Crystal	System	Method	Remark	Nearest-neighbour Si–S distance, charge state +4 [angstrom]	Nearest-neighbour Si–S distance, charge state +2 [angstrom]	Nearest-neighbour Si–S distance, charge state -2 [angstrom]
zinc-blende ZnS	Siᵢ center	HSE06 hybrid DFT	the guest may have taken a host atom's site; this charge state isn't settled	2.14	2.19	2.13